First-principles data

TiLi2MgS4 (space group I-42m) by PBEsol -> bulk modulus K 41 GPa
ZnTe (space group P6422) by PBEsol -> bulk modulus K 56 GPa; vs expt.: ZnTe (cubic ZnS type, F-43m): bulk modulus = 51 GPa (mean cation polyhedral modulus, equals crystal's by symmetry)
Ta2TiWO8 (space group Cm) by PET-OMat-S (machine-learned potential) -> bulk modulus K 158 GPa
Mo4W5Ta (space group P4/mmm) by EAM (force field) -> bulk modulus K 284 GPa
Co3Si (space group Pm-3m) by r²SCAN -> bulk modulus K 165 GPa
Ti4C2TeSe (space group P-6m2) by r²SCAN -> bulk modulus K 159 GPa
TlYbS2 (space group P63/mmc) by HSE06 -> bulk modulus K 50 GPa
In2Cu2PtCoZr2 (space group P-4m2), lattice parameters set to Zr2CoPtCu2Al2 values by PBEsol -> bulk modulus K 222 GPa
Ni3Y2 (space group Cmce), lattice parameters set to Sc2Ni3 values by SevenNet-0 (machine-learned potential) -> bulk modulus K 180 GPa
CdSiH6 (space group R-3) by PBEsol -> bulk modulus K 23 GPa
HfSrTeO6 (space group P312) by SevenNet-l3i5 (machine-learned potential) -> bulk modulus K 85 GPa
HgZnCdMgSe4 (space group Pmm2) by PET-OMAD-S (machine-learned potential) -> bulk modulus K 52 GPa
Al5GaIr6 (space group Cmmm) by SevenNet-0 (machine-learned potential) -> bulk modulus K 236 GPa
InRhZrMg (space group F-43m) by PBEsol -> bulk modulus K 127 GPa
AgRu5Nb4 (space group C2/m) by r²SCAN -> bulk modulus K 228 GPa
CoIrZrHf (space group F-43m) by r²SCAN (remark: not the ground state) -> bulk modulus K 177 GPa